Relaxed structures from a DFT study of a regular Hf-O bond near the interface of orthorhombic Hf0.5Zr0.5O2(100) on amorphous Al2O3

They can include metastable forms and reference structures, such as a clean host or a free molecule. Learned potentials proposed many of the starting structures, and made any amorphous part.

A reaction's end (Al54H2Hf25O182Zr25), relaxed in r2SCAN:
288
Lattice="11.3069 0 0 0.0483 11.343 0 0 0 24.4208" pbc="T T T"
O 6.207 1.599 0.086
O 7.115 3.981 0.06
O 8.627 6.137 0.149
O 3.622 8.201 0.094
O 7.506 8.729 0.111
O 4.495 10.785 0.082
O 1.4 3.429 0.158
O 4.697 4.497 0.214
O 10.082 10.105 0.366
O 8.958 2.18 0.455
O 11.132 6.47 0.509
O 1.821 11.004 0.511
Zr 6.433 11.098 0.936
Zr 4.146 6.403 1.044
Zr 1.919 1.668 1.132
Zr 8.875 4.269 1.145
Zr 11.104 8.347 1.22
Hf 5.549 3.048 1.449
Hf 1.081 5.083 1.41
Hf 9.878 0.63 1.535
Hf 7.551 7.228 1.493
Hf 3.257 9.743 1.45
O 3.798 1.824 1.785
O 1.559 8.594 2.05
O 8.182 10.957 1.952
O 10.663 4.03 2.054
O 5.942 6.168 2.219
O 9.454 7.926 2.402
O 0.424 1.137 2.483
O 2.809 5.638 2.513
O 5.101 10.21 2.452
O 7.325 3.409 2.557
O 6.077 1.215 2.686
O 3.878 7.998 2.716
O 1.644 3.394 2.763
O 8.381 5.679 2.783
O 10.593 10.269 2.835
O 0.388 6.391 3.096
O 7.11 8.545 3.095
O 2.657 10.934 3.111
O 9.404 1.764 3.199
O 4.89 3.937 3.204
Zr 4.369 0.633 3.715
Zr 8.827 9.653 3.703
Zr 11.166 2.888 3.774
Zr 2.13 7.422 3.781
Zr 6.606 5.124 3.857
Hf 7.571 1.837 4.064
Hf 3.084 4.08 4.099
Hf 9.895 6.364 4.069
Hf 5.343 8.646 4.078
Hf 0.82 10.889 4.087
O 3.181 2.012 4.602
O 10.013 4.33 4.649
O 0.957 8.849 4.632
O 7.737 11.111 4.609
O 5.459 6.608 4.688
O 0.162 1.268 5.118
O 2.424 5.815 5.118
O 9.232 8.088 5.08
O 4.704 10.377 5.105
O 6.956 3.523 5.187
O 5.815 1.288 5.341
O 1.318 3.544 5.386
O 8.11 5.824 5.378
O 3.573 8.11 5.371
O 10.382 10.359 5.415
O 8.859 2.008 5.822
O 4.366 4.275 5.809
O 11.139 6.552 5.806
O 6.644 8.836 5.791
O 2.104 11.062 5.822
Zr 1.968 1.774 6.392
Zr 8.767 4.075 6.414
Zr 4.25 6.344 6.402
Zr 11.028 8.618 6.4
Zr 6.529 10.889 6.377
Hf 9.998 0.596 6.715
Hf 5.526 2.86 6.726
Hf 0.974 5.131 6.716
Hf 7.78 7.412 6.714
Hf 3.274 9.674 6.731
O 6.105 6.241 7.249
O 3.814 1.69 7.267
O 10.595 3.971 7.301
O 1.56 8.552 7.284
O 8.344 10.79 7.289
O 0.478 1.077 7.726
O 2.751 5.628 7.698
O 7.303 3.378 7.784
O 9.546 7.926 7.755
O 5.069 10.175 7.777
O 6.185 1.127 7.999
O 1.622 3.348 8.009
O 8.467 5.652 8
O 3.927 7.926 8.002
O 10.678 10.176 8.023
O 4.931 3.98 8.406
O 9.435 1.73 8.486
O 0.399 6.264 8.455
O 7.181 8.492 8.451
O 2.708 10.773 8.486
Zr 4.421 0.542 9.012
Zr 11.15 2.832 9.049
Zr 6.639 5.135 9.021
Zr 2.156 7.363 9.027
Zr 8.87 9.688 9.075
Hf 3.127 4.005 9.301
Hf 0.852 10.795 9.294
Hf 7.638 1.832 9.406
Hf 9.908 6.368 9.357
Hf 5.401 8.541 9.419
O 5.415 6.514 9.843
O 3.224 1.937 9.891
O 0.959 8.788 9.92
O 7.739 11.156 9.948
O 10.105 4.335 10.016
O 2.479 5.707 10.22
O 0.25 1.166 10.303
O 6.993 3.545 10.407
O 9.319 8.091 10.404
O 4.769 10.301 10.501
O 5.764 1.312 10.641
O 8.093 5.847 10.569
O 10.331 10.421 10.624
O 1.339 3.464 10.689
O 3.556 8.025 10.682
O 4.392 4.167 10.979
O 6.817 8.875 11.007
O 8.917 2.002 11.166
O 11.115 6.572 11.192
O 2.168 10.906 11.192
Zr 1.966 1.55 11.507
Zr 11.076 8.738 11.649
Zr 8.694 4.143 11.683
Zr 4.111 6.158 11.671
Zr 6.543 10.841 11.684
Hf 0.784 5.001 11.899
Hf 7.891 7.395 11.973
Hf 5.436 2.762 12.053
Hf 3.42 9.499 12.121
Hf 10.07 0.612 12.171
O 5.933 6.834 12.365
O 10.476 4.052 12.731
O 2.298 5.98 12.678
O 8.455 10.694 12.696
O 3.476 2.197 12.79
O 1.519 8.543 12.797
O 0.457 1.653 12.865
O 7.163 3.346 12.981
O 6.064 0.936 13.143
O 8.339 5.696 13.145
O 9.672 8.081 13.107
O 11.129 10.351 13.108
O 5.22 9.798 13.199
O 4.717 4.687 13.359
H 5.601 5.103 13.363
O 3.832 7.7 13.453
O 7.394 8.259 13.838
O 1.405 3.955 13.908
Al 5.639 7.803 13.917
O 2.865 10.463 13.9
O 9.528 1.901 13.966
Al 2.129 7.162 14.045
Al 11.104 2.887 14.063
Al 8.659 9.52 14.069
Al 1.202 9.894 14.195
Al 2.722 2.771 14.275
Al 8.025 2.703 14.368
O 0.301 6.401 14.469
Al 10.153 7.347 14.718
Al 6.364 0.354 14.777
Al 7.733 5.72 14.81
O 5.997 6.082 14.909
Al 4.194 9.964 15.018
Al 4.455 5.114 15.19
O 7.724 10.557 15.229
O 1.642 1.954 15.286
O 4.115 3.27 15.272
O 2.755 5.826 15.336
O 1.626 8.417 15.293
O 7.02 1.808 15.442
O 8.159 4.108 15.442
Al 0.962 5.021 15.414
O 9.986 9.03 15.378
O 5.25 8.546 15.507
O 10.842 3.891 15.644
O 0.703 10.854 15.657
O 4.975 0.044 15.769
O 8.941 6.604 15.773
H 4.157 2.922 16.171
Al 1.476 0.818 16.516
Al 10.926 9.896 16.607
O 3.207 10.008 16.552
Al 9.412 3.969 16.716
Al 8.143 10.327 16.927
O 4.457 5.066 17.003
Al 6.102 8.165 17.013
Al 2.19 8.692 16.955
Al 7.31 2.025 17.142
O 1.177 5.295 17.237
O 9.053 2.32 17.343
O 7.837 8.655 17.322
O 9.746 10.871 17.425
Al 2.921 5.755 17.492
O 6.674 6.5 17.483
Al 4.32 11.082 17.471
O 7.242 0.331 17.706
O 2.783 0.825 17.74
Al 8.555 6.91 17.683
O 0.371 1.3 17.809
O 6.358 3.252 17.783
O 3.081 7.465 17.799
O 0.696 9.194 17.832
Al 5.944 4.913 17.919
O 5.34 9.482 17.913
O 8.996 5.095 18.014
Al 10.005 1.126 18.325
O 10.32 7.193 18.27
Al 0.213 5.899 18.605
O 5.028 0.367 18.986
Al 1.624 1.148 19.148
O 3.104 5.41 19.318
Al 11.339 8.371 19.325
Al 6.858 0.164 19.416
O 1.206 7.042 19.508
Al 5 9.265 19.599
O 1.674 2.903 19.715
O 5.861 4.96 19.683
O 7.987 6.845 19.738
O 10.199 2.194 19.802
O 10.857 4.796 19.802
Al 3.049 7.296 19.776
O 8.837 0.253 19.88
O 4.999 7.527 19.862
O 3.223 9.255 19.851
Al 9.042 5.178 19.968
O 0.527 11.229 20.006
O 9.815 8.946 20.148
Al 3.052 3.935 20.238
O 6.822 1.667 20.339
O 4.444 2.877 20.341
O 8.097 3.753 20.319
Al 6.306 6.493 20.339
O 6.427 10.078 20.331
Al 4.421 1.125 20.443
Al 0.094 3.26 20.421
O 2.751 0.587 20.454
Al 6.264 3.414 20.511
Al 8.603 2.047 20.622
Al 2.043 10.291 20.745
Al 10.252 10.629 20.661
O 0.816 8.982 20.979
Al 8.901 7.729 21.155
O 9.31 6.022 21.586
O 3.028 7.218 21.798
O 4.994 0.333 21.948
O 2.52 4.335 21.932
O 7.728 8.74 22.036
O 0.236 2.793 22.122
O 6.399 6.28 22.078
Al 6.322 10.335 22.089
O 6.241 3.526 22.307
O 8.749 2.082 22.385
O 0.464 6.378 22.439
Al 0.271 8.135 22.406
O 2.776 10.152 22.412
O 10.269 10.619 22.408
O 5.288 8.933 22.534
Al 2.128 5.939 22.64
Al 3.583 8.6 22.793
Al 1.809 3.017 22.915
O 9.865 8.028 22.898
Al 3.653 0.173 23.115
Al 6.573 7.814 23.108
Al 10.06 6.019 23.297
O 2.747 1.635 23.377
Al 7.326 2.497 23.422
Al 10.197 2.486 23.404
Al 6.057 4.996 23.41
Al 8.842 9.618 23.402
O 7.439 10.909 23.361
O 10.038 4.239 23.769
O 0.821 8.966 23.819
Al 0.255 10.707 23.809
O 11.154 1.125 24.226
O 5.927 6.711 24.336
O 2.419 5.862 24.367

A reaction's end (Al54H2Hf25O182Zr25), relaxed in r2SCAN:
288
Lattice="11.3069 0 0 0.0483 11.343 0 0 0 24.4208" pbc="T T T"
O 6.198 1.591 0.056
O 1.378 3.408 0.139
O 3.623 8.175 0.113
O 7.516 8.71 0.148
O 4.495 10.775 0.11
O 4.705 4.475 0.208
O 8.625 6.121 0.152
O 10.094 10.079 0.389
O 9.045 2.177 0.525
O 11.139 6.447 0.505
O 1.83 10.986 0.52
Zr 6.442 11.087 0.927
Zr 4.146 6.379 1.047
Zr 1.916 1.655 1.122
Zr 8.865 4.237 1.121
Zr 11.109 8.315 1.228
Hf 5.544 3.029 1.433
Hf 1.077 5.061 1.4
Hf 9.892 0.61 1.543
Hf 7.553 7.202 1.508
Hf 3.262 9.724 1.462
O 3.793 1.815 1.792
O 8.182 10.946 1.97
O 10.651 4.049 2.069
O 1.558 8.588 2.064
O 5.932 6.154 2.227
O 9.45 7.907 2.414
O 0.426 1.125 2.489
O 7.311 3.398 2.524
O 2.799 5.626 2.516
O 5.105 10.195 2.472
O 6.074 1.204 2.68
O 3.874 7.983 2.728
O 1.638 3.383 2.764
O 8.374 5.654 2.79
O 10.592 10.25 2.858
O 0.382 6.398 3.093
O 7.107 8.523 3.114
O 2.657 10.922 3.125
O 9.406 1.748 3.223
O 4.882 3.919 3.205
Zr 4.362 0.629 3.711
Zr 8.816 9.647 3.704
Zr 11.154 2.883 3.77
Zr 2.122 7.417 3.783
Zr 6.595 5.113 3.856
Hf 7.565 1.825 4.056
Hf 3.079 4.07 4.099
Hf 9.888 6.353 4.062
Hf 5.335 8.644 4.082
Hf 0.815 10.886 4.092
O 3.176 2.005 4.615
O 0.953 8.849 4.645
O 7.719 11.104 4.618
O 10.01 4.322 4.66
O 5.451 6.6 4.695
O 0.153 1.266 5.129
O 2.422 5.807 5.124
O 9.223 8.078 5.086
O 4.692 10.378 5.12
O 6.949 3.51 5.173
O 5.803 1.291 5.357
O 1.315 3.538 5.398
O 8.099 5.814 5.379
O 3.562 8.112 5.375
O 10.365 10.357 5.426
O 8.842 2.001 5.83
O 4.354 4.271 5.834
O 11.136 6.548 5.806
O 6.63 8.836 5.803
O 2.09 11.066 5.836
Zr 1.957 1.772 6.4
Zr 8.756 4.065 6.409
Zr 4.234 6.348 6.403
Zr 11.014 8.616 6.395
Zr 6.514 10.891 6.383
Hf 9.988 0.599 6.718
Hf 5.504 2.857 6.736
Hf 0.972 5.128 6.719
Hf 7.768 7.404 6.702
Hf 3.269 9.682 6.734
O 3.796 1.693 7.291
O 10.591 3.964 7.305
O 6.089 6.234 7.25
O 1.547 8.558 7.288
O 8.326 10.8 7.304
O 0.462 1.092 7.742
O 2.741 5.637 7.716
O 7.268 3.39 7.766
O 9.529 7.93 7.759
O 5.059 10.179 7.794
O 6.161 1.132 8.025
O 8.46 5.647 7.993
O 3.911 7.934 7.994
O 10.661 10.181 8.026
O 1.625 3.366 8.05
O 0.382 6.271 8.448
O 7.171 8.484 8.449
O 9.409 1.749 8.487
O 4.907 3.947 8.494
O 2.693 10.786 8.494
Zr 4.399 0.561 9.041
Zr 6.632 5.139 9.02
Zr 2.126 7.37 9.001
Zr 11.122 2.842 9.056
Zr 8.852 9.698 9.076
Hf 9.884 6.387 9.34
Hf 0.833 10.809 9.295
Hf 7.61 1.841 9.414
Hf 3.107 3.978 9.365
Hf 5.392 8.549 9.394
O 5.366 6.507 9.826
O 3.197 1.941 9.94
O 0.936 8.8 9.909
O 10.111 4.365 10.024
O 7.716 11.161 9.964
O 0.194 1.171 10.323
O 2.433 5.702 10.251
O 7.035 3.57 10.366
O 9.302 8.101 10.416
O 4.743 10.3 10.497
O 8.08 5.867 10.557
O 10.3 10.432 10.625
O 5.737 1.334 10.701
O 1.322 3.445 10.719
O 3.515 8.026 10.652
O 6.8 8.866 10.992
O 8.908 2.014 11.168
O 4.364 4.204 11.233
O 11.13 6.62 11.151
O 2.108 10.894 11.182
Zr 1.885 1.533 11.552
Zr 4.094 6.245 11.648
Zr 11.06 8.755 11.644
Zr 8.65 4.145 11.676
Zr 6.52 10.83 11.683
Hf 0.794 5.065 11.814
Hf 7.887 7.401 11.967
Hf 3.382 9.506 12.092
Hf 10.017 0.607 12.177
Hf 5.346 2.711 12.216
O 5.915 6.818 12.327
O 10.521 4.131 12.688
O 8.452 10.66 12.704
O 3.433 1.95 12.782
O 2.324 5.827 12.775
O 1.492 8.492 12.794
O 0.391 1.634 12.959
O 7.098 3.382 12.975
O 8.34 5.695 13.119
O 9.684 8.064 13.134
O 5.195 9.727 13.142
O 11.125 10.349 13.105
O 6.129 0.891 13.18
O 3.8 7.646 13.396
O 7.385 8.248 13.846
O 9.415 2.003 13.916
Al 5.612 7.791 13.873
O 2.86 10.428 13.861
Al 10.969 2.977 13.999
Al 2.11 7.122 14.072
Al 8.695 9.491 14.086
O 1.406 3.715 14.176
O 4.432 3.757 14.188
Al 1.198 9.889 14.191
Al 2.946 2.801 14.27
Al 7.912 2.762 14.395
O 0.33 6.361 14.514
Al 6.467 0.32 14.797
Al 7.675 5.773 14.758
O 5.922 6.08 14.777
Al 10.192 7.342 14.753
Al 4.201 9.935 14.978
Al 4.486 5.164 15.211
O 1.647 8.431 15.295
O 7.849 10.575 15.263
O 2.785 5.829 15.393
O 10.07 9.041 15.391
O 6.978 1.821 15.491
O 8.025 4.173 15.454
Al 0.938 4.948 15.467
O 5.194 8.477 15.476
O 10.733 3.902 15.637
O 0.75 10.974 15.615
O 2.727 1.847 15.666
O 8.916 6.622 15.746
O 5.154 11.206 15.702
H 4.087 1.934 16.481
O 3.199 10.091 16.494
Al 1.739 0.746 16.564
Al 10.986 9.983 16.592
Al 9.295 4.011 16.701
O 4.465 4.876 16.975
Al 6.095 8.192 16.981
Al 2.244 8.726 16.957
Al 8.174 10.355 16.986
O 4.82 1.759 17.166
Al 7.169 2.014 17.215
O 8.982 2.336 17.263
O 1.181 5.242 17.253
O 7.846 8.671 17.318
O 6.642 6.519 17.412
O 9.789 10.941 17.445
Al 2.937 5.72 17.457
Al 4.413 11.137 17.468
O 0.487 1.402 17.695
Al 8.554 6.935 17.682
O 7.222 0.311 17.799
O 3.115 7.444 17.755
O 0.722 9.222 17.807
H 4.617 2.321 17.928
Al 5.955 4.96 17.943
O 5.328 9.48 17.865
O 2.739 0.544 18.017
O 8.951 5.128 18.016
Al 10.114 1.271 18.119
O 6.571 3.354 18.083
O 10.337 7.192 18.252
Al 0.225 5.894 18.608
O 4.99 0.098 19.198
Al 1.59 1.111 19.229
O 3.111 5.395 19.285
Al 0.052 8.383 19.308
Al 6.923 0.087 19.541
O 1.228 7.049 19.479
Al 4.971 9.401 19.572
O 10.169 2.13 19.717
O 1.636 2.887 19.718
O 5.812 5.05 19.702
O 7.97 6.867 19.724
O 10.835 4.773 19.775
Al 3.08 7.316 19.751
O 4.989 7.614 19.849
O 3.182 9.258 19.832
Al 9.021 5.181 19.962
O 0.499 11.21 19.997
O 8.734 0.18 20.104
O 9.827 8.933 20.138
O 4.423 2.826 20.151
Al 3.032 3.915 20.205
O 6.785 1.663 20.33
Al 6.276 3.428 20.346
O 8.124 3.736 20.345
Al 0.043 3.228 20.394
Al 6.278 6.574 20.352
O 6.493 9.964 20.384
Al 4.394 1.087 20.513
O 2.695 0.625 20.634
Al 8.582 1.997 20.626
Al 10.228 10.618 20.681
Al 2.04 10.275 20.774
O 0.819 8.964 20.991
Al 8.909 7.729 21.146
O 9.315 6.024 21.567
O 3.053 7.18 21.8
O 2.521 4.284 21.916
O 5.02 0.31 22.001
O 0.188 2.752 22.096
O 6.412 6.296 22.079
O 7.765 8.713 22.088
Al 6.345 10.285 22.119
O 6.131 3.542 22.196
O 8.695 2.076 22.406
O 0.479 6.349 22.429
Al 0.291 8.109 22.418
O 2.797 10.096 22.433
O 10.293 10.577 22.43
Al 2.142 5.899 22.627
O 5.311 8.907 22.595
Al 3.607 8.553 22.805
Al 1.773 2.968 22.89
O 9.891 7.994 22.922
Al 3.641 0.14 23.132
Al 6.601 7.791 23.143
Al 7.176 2.505 23.273
Al 10.062 6.008 23.288
O 2.743 1.615 23.399
Al 10.162 2.461 23.422
Al 6.037 4.991 23.365
Al 8.866 9.589 23.424
O 7.451 10.88 23.395
O 10.039 4.227 23.756
O 0.835 8.937 23.839
Al 0.264 10.677 23.822
O 11.167 1.094 24.215
O 5.928 6.679 24.342
O 7.124 3.944 24.383
O 2.428 5.828 24.359

A reaction's end (Al54H2Hf25O182Zr25), relaxed in r2SCAN:
288
Lattice="11.3069 0 0 0.0483 11.343 0 0 0 24.4208" pbc="T T T"
O 7.101 3.963 0.035
O 6.189 1.586 0.081
O 3.611 8.181 0.101
O 7.489 8.704 0.111
O 4.48 10.774 0.082
O 1.384 3.408 0.159
O 4.681 4.476 0.219
O 8.615 6.118 0.152
O 10.071 10.082 0.372
O 8.967 2.164 0.481
O 11.12 6.45 0.518
O 1.805 10.981 0.522
Zr 6.423 11.081 0.931
Zr 4.134 6.383 1.044
Zr 1.907 1.646 1.13
Zr 8.861 4.245 1.141
Zr 11.098 8.328 1.22
Hf 5.534 3.031 1.45
Hf 1.069 5.064 1.413
Hf 9.872 0.61 1.54
Hf 7.545 7.213 1.491
Hf 3.248 9.727 1.451
O 3.784 1.81 1.791
O 8.17 10.94 1.958
O 10.65 4.022 2.061
O 1.55 8.578 2.059
O 5.931 6.159 2.215
O 9.444 7.909 2.405
O 0.417 1.122 2.492
O 7.311 3.394 2.546
O 2.799 5.624 2.52
O 5.093 10.193 2.451
O 6.065 1.2 2.69
O 3.867 7.984 2.727
O 1.634 3.383 2.774
O 8.373 5.661 2.786
O 10.586 10.251 2.846
O 0.383 6.38 3.106
O 7.102 8.528 3.102
O 2.65 10.92 3.118
O 9.398 1.749 3.207
O 4.88 3.925 3.21
Zr 4.359 0.616 3.717
Zr 8.815 9.639 3.706
Zr 11.154 2.876 3.776
Zr 2.124 7.408 3.786
Zr 6.597 5.112 3.854
Hf 7.562 1.821 4.061
Hf 3.076 4.068 4.106
Hf 9.887 6.35 4.069
Hf 5.335 8.631 4.081
Hf 0.812 10.88 4.092
O 3.18 2.002 4.614
O 10.005 4.32 4.65
O 0.963 8.841 4.647
O 7.729 11.098 4.614
O 5.447 6.591 4.692
O 0.159 1.259 5.128
O 2.422 5.804 5.133
O 9.23 8.074 5.086
O 4.697 10.363 5.104
O 6.948 3.509 5.174
O 5.81 1.276 5.356
O 1.318 3.535 5.403
O 8.097 5.812 5.377
O 3.571 8.098 5.394
O 10.38 10.347 5.423
O 8.857 1.998 5.818
O 4.357 4.267 5.832
O 11.137 6.538 5.819
O 6.64 8.824 5.793
O 2.097 11.055 5.834
Zr 1.968 1.769 6.402
Zr 8.764 4.065 6.407
Zr 4.24 6.335 6.415
Zr 11.036 8.605 6.403
Zr 6.516 10.872 6.383
Hf 9.996 0.592 6.71
Hf 5.516 2.847 6.727
Hf 0.99 5.127 6.731
Hf 7.777 7.398 6.711
Hf 3.258 9.664 6.747
O 3.807 1.682 7.279
O 10.605 3.967 7.295
O 6.091 6.242 7.259
O 1.554 8.53 7.311
O 8.339 10.787 7.294
O 0.474 1.085 7.742
O 2.759 5.628 7.732
O 7.287 3.37 7.75
O 9.545 7.919 7.764
O 5.052 10.168 7.77
O 6.169 1.115 8.019
O 1.645 3.36 8.046
O 8.467 5.643 7.987
O 10.681 10.169 8.025
O 3.903 7.925 8.052
O 7.174 8.477 8.45
O 9.432 1.74 8.469
O 4.93 3.946 8.458
O 0.41 6.257 8.481
O 2.694 10.786 8.493
Zr 4.404 0.536 9.021
Zr 11.138 2.855 9.045
Zr 6.641 5.123 9.022
Zr 2.155 7.334 9.073
Zr 8.874 9.671 9.064
Hf 0.832 10.827 9.297
Hf 7.641 1.822 9.385
Hf 3.151 3.973 9.362
Hf 9.899 6.367 9.352
Hf 5.399 8.485 9.436
O 3.232 1.943 9.924
O 5.389 6.469 9.863
O 7.757 11.139 9.948
O 10.079 4.347 9.988
O 1.022 8.82 9.957
O 0.194 1.19 10.329
O 7.05 3.537 10.334
O 2.515 5.672 10.285
O 9.331 8.094 10.423
O 4.761 10.277 10.477
O 8.078 5.862 10.55
O 10.35 10.41 10.616
O 5.78 1.266 10.688
O 1.317 3.477 10.7
O 3.582 7.983 10.802
O 6.836 8.841 10.977
O 8.908 2.003 11.143
O 4.47 4.146 11.184
O 11.136 6.607 11.174
O 2.157 10.979 11.168
Zr 1.899 1.619 11.549
Zr 8.639 4.138 11.648
Zr 11.092 8.749 11.657
Zr 6.585 10.764 11.653
Zr 4.131 6.104 11.783
Hf 0.81 5.051 11.902
Hf 7.922 7.394 11.98
Hf 3.342 9.592 12.033
Hf 10.058 0.637 12.149
Hf 5.4 2.557 12.197
O 5.896 6.883 12.374
O 10.454 4.107 12.648
O 3.398 2.208 12.726
O 2.239 6.12 12.7
O 8.506 10.702 12.661
O 1.586 8.599 12.813
O 0.436 1.638 12.953
O 7.115 3.331 12.967
O 8.317 5.702 13.114
O 9.723 8.104 13.146
O 5.125 9.618 13.143
O 11.147 10.374 13.11
O 6.118 0.744 13.163
O 4.112 4.756 13.776
O 7.442 8.361 13.758
O 9.483 1.968 13.881
Al 11.027 2.989 13.946
O 1.378 3.969 13.868
Al 5.709 7.898 13.901
O 2.909 10.496 13.883
H 4.949 4.28 13.957
O 3.873 7.42 13.977
Al 1.977 7.213 14.12
Al 8.73 9.576 14.058
Al 1.23 10.021 14.203
Al 3.048 3.088 14.262
Al 8.001 2.744 14.362
O 4.839 2.671 14.548
O 0.234 6.4 14.491
Al 6.415 0.337 14.845
Al 7.73 5.765 14.784
Al 10.176 7.438 14.794
O 6.05 6.219 14.858
Al 4.239 9.945 14.995
Al 4.295 5.963 15.138
O 7.803 10.571 15.247
O 1.444 8.533 15.314
H 5.297 2.729 15.392
O 8.135 4.157 15.414
Al 0.903 4.978 15.437
O 10.021 9.143 15.421
O 7.129 1.77 15.473
O 2.498 5.94 15.49
O 5.439 8.651 15.518
O 2.236 2.377 15.591
O 10.792 3.851 15.581
O 0.798 11.102 15.629
O 5.02 0 15.799
O 8.925 6.663 15.769
Al 1.634 1.077 16.486
O 3.264 9.899 16.502
Al 11.051 10.05 16.576
Al 9.386 4.014 16.682
O 4.403 5.188 16.805
Al 8.256 10.35 16.941
Al 6.192 8.222 17.035
Al 2.162 8.683 16.961
Al 7.319 2.021 17.185
O 9.054 2.382 17.334
O 1.058 5.18 17.298
O 7.907 8.696 17.388
O 9.841 10.978 17.437
Al 2.811 5.69 17.464
O 6.674 6.53 17.47
Al 4.327 11.009 17.473
O 6.308 3.289 17.628
O 7.304 0.322 17.738
Al 8.562 6.922 17.708
O 2.767 0.663 17.793
O 0.46 1.483 17.76
Al 5.861 4.941 17.797
O 2.993 7.413 17.794
O 0.7 9.241 17.837
O 9.013 5.112 18.007
O 5.333 9.44 17.952
Al 10.112 1.254 18.214
O 10.319 7.197 18.276
Al 0.152 5.862 18.645
O 5.042 0.343 18.967
Al 1.636 1.107 19.153
O 3.082 5.351 19.275
Al 11.331 8.371 19.314
Al 6.864 0.111 19.44
O 1.169 7.007 19.529
O 5.846 4.933 19.588
Al 4.968 9.213 19.624
O 7.97 6.822 19.733
O 10.155 2.115 19.795
O 1.647 2.853 19.757
O 10.81 4.744 19.842
Al 3.015 7.254 19.755
O 3.195 9.216 19.844
O 4.953 7.473 19.86
Al 9.007 5.148 19.986
O 0.505 11.223 19.969
O 8.712 0.175 20.054
Al 3.015 3.9 20.236
O 9.808 8.928 20.153
O 6.759 1.667 20.3
O 4.415 2.86 20.325
O 8.07 3.712 20.3
Al 6.277 6.449 20.301
O 6.378 10.033 20.347
Al 4.437 1.101 20.425
Al 0.053 3.198 20.427
O 2.758 0.557 20.473
Al 6.225 3.41 20.477
Al 8.549 1.981 20.629
Al 2.035 10.269 20.742
Al 10.218 10.625 20.662
O 0.805 8.975 20.976
Al 8.884 7.714 21.15
O 9.272 6.004 21.595
O 3.005 7.188 21.803
O 2.487 4.311 21.933
O 4.997 0.322 21.953
O 6.369 6.251 22.048
O 7.714 8.72 22.039
O 0.197 2.746 22.129
Al 6.31 10.307 22.097
O 6.192 3.522 22.28
O 8.704 2.076 22.395
O 0.439 6.363 22.442
Al 0.255 8.124 22.4
O 2.767 10.127 22.412
O 10.282 10.596 22.413
O 5.269 8.907 22.54
Al 2.102 5.915 22.643
Al 3.564 8.571 22.795
Al 1.777 2.986 22.911
O 9.851 8.01 22.901
Al 3.644 0.156 23.101
Al 6.556 7.783 23.092
Al 10.043 6.002 23.297
O 2.724 1.609 23.38
Al 7.262 2.494 23.386
Al 10.163 2.46 23.416
Al 6.03 4.983 23.397
Al 8.833 9.595 23.404
O 7.426 10.885 23.372
O 10.025 4.22 23.77
O 0.813 8.94 23.822
Al 0.245 10.685 23.811
O 11.141 1.101 24.235
O 5.911 6.679 24.318
O 2.404 5.842 24.371
